Computed values

We ran r2SCAN+rVV10 on polar orthorhombic HfO$_2$ (space group Pca2₁) ((101) film at +1% biaxial strain, lowest unconstrained path found for polarization reversal in 32 formula units) and found that its volume per cation site (at the transition state) is 33.36 Å³ and its theoretical band gap (at the transition state) is 4.97 eV.
We ran r2SCAN+rVV10 on vacancy-compensated Sr-doped Pca2₁ Hf$_{0.5}$Zr$_{0.5}$O$_2$, Sr on 3.12% of cation sites and vacancies on 1.56% of O sites ((001) film at 0% biaxial strain, one quasi-random Zr16Hf15SrO63 cell, single domain, axis 1 the long one and 3 along the polarization as counted from fluorite) (remark: not checked against measurements) and found that its piezoelectric constant e33 is -1.49 C/m², its piezoelectric constant e31 is -1.44 C/m², its piezoelectric constant e32 is -1.72 C/m², its piezoelectric constant e15 is -0.24 C/m² and its piezoelectric constant e24 is 0.61 C/m².
When W(CO)5 adsorbed on W(110) is calculated with optB88-vdW//rev-vdW-DF2 (remark: the same calculation in rev-vdW-DF2 missed its lab check), the formation energy (against W(s), CH4(g), H2O(g) and H2(g)) is 4.40 eV.
We ran r2SCAN+rVV10//rev-vdW-DF2 on CH$_3$CH$_2$CH$_2$CH(ads) → CH$_3$CH$_2$CH$_2$C(ads) + H(ads) on the Ru(10$\bar{1}$5) surface (remark: the same calculation in rev-vdW-DF2 missed its lab check) and found that its activation barrier from the adsorbed reactant is 0.09 eV.